At the binary-encounter-Bethe (BEB) theory on G0W0 levels//ωB97X-D3(BJ) level, gaseous Ti(CH2Ph)Cl3 (name: (benzyl)trichlorotitanium) (remark: not checked against measurements) shows a maximum total electron-impact ionization cross section of 30.3 Å² and an electron energy at the peak of the ionisation cross section of 71 eV.

At the binary-encounter-Bethe (BEB) theory on Hartree-Fock orbitals with an ωB97M-V threshold level, gaseous AlMe(NHMe) (name: methyl(methylamido)aluminium) (remark: this method missed its lab check) shows a maximum total electron-impact ionization cross section of 11.6 Å².

At the binary-encounter-Bethe (BEB) theory on Hartree-Fock orbitals with an ωB97M-V threshold level, gaseous BiH (name: bismuth monohydride) (remark: this method missed its lab check) shows a maximum total electron-impact ionization cross section of 6.29 Å².

At the binary-encounter-Bethe (BEB) theory on Hartree-Fock orbitals with an ωB97M-V threshold level, gaseous InMe2(OH) (name: hydroxodimethylindium) (remark: this method missed its lab check) shows a maximum total electron-impact ionization cross section of 11.6 Å².

At the binary-encounter-Bethe (BEB) theory on G0W0 levels//ωB97X-D3(BJ) level, gaseous SnBr3I (name: tribromoiodotin) (remark: this method missed its lab check) shows a maximum total electron-impact ionization cross section of 21.5 Å².

According to binary-encounter-Bethe (BEB) theory on Hartree-Fock orbitals with an ωB97M-V threshold, gaseous Si(OH)(OEt) (name: ethoxo(hydroxo)silicon) (remark: this method missed its lab check) has a maximum total electron-impact ionization cross section of 11.3 Å².

According to binary-encounter-Bethe (BEB) theory on G0W0 levels//ωB97X-D3(BJ), gaseous AlI2 (name: aluminium diiodide) (remark: this method missed its lab check) has a maximum total electron-impact ionization cross section of 14.8 Å².